DFT results

According to r2SCAN, CaZr$_{27}$Ti$_{26}$C$_{54}$ (P$\bar{1}$) has an average volume per atom of 12 A^3/atom.